| formula | space group | theory | result |
|---|---|---|---|
| Al1 Zn5 | Amm2 | DFT-r2SCAN | resistivity times mean free path along worst axis 12.7 ×10⁻¹⁶ Ω m² |
| Ba1 Ga1 N1 | Pmma | r2SCAN+rVV10 | resistivity times mean free path along worst axis 114 ×10⁻¹⁶ Ω m² |
| Cu1 La2 Si3 | Fmmm | DFT-r2SCAN | resistivity times mean free path along worst axis 36.0 ×10⁻¹⁶ Ω m² |
| Ag2 As2 Se5 | C2/m | r2SCAN+rVV10 | resistivity times mean free path along worst axis 195 ×10⁻¹⁶ Ω m² |
| As3 Cl2 Ge1 La6 | C2/m | r2SCAN+rVV10 | resistivity times mean free path along worst axis 24.6 ×10⁻¹⁶ Ω m² |
| Ni2CuAuN | P4/mmm | DFT-r2SCAN | resistivity times mean free path along worst axis 24.3 ×10⁻¹⁶ Ω m² |
| Ir1 Pd3 Sc2 Si4 | P-4m2 | DFT-r2SCAN | resistivity times mean free path along worst axis 15.1 ×10⁻¹⁶ Ω m² |
| Co4 Er5 Si14 | P2<sub>1</sub>/c | DFT-r2SCAN | resistivity times mean free path along worst axis 126 ×10⁻¹⁶ Ω m²; spin polarisation of current 20 % |
| Ag2 Mg3 Y1 | P6<sub>3</sub>/mmc | DFT-r2SCAN | resistivity times mean free path along worst axis 14.4 ×10⁻¹⁶ Ω m² |
| Au3 La2 Si1 | Fmmm | DFT-r2SCAN | resistivity times mean free path along worst axis 27.8 ×10⁻¹⁶ Ω m² |
| Sr2Pd4Sn3Sb | P-4m2 | DFT-r2SCAN | resistivity times mean free path along worst axis 54.4 ×10⁻¹⁶ Ω m² |
| YCu9Ag2 | R-3m | DFT-r2SCAN | resistivity times mean free path along worst axis 15.9 ×10⁻¹⁶ Ω m² |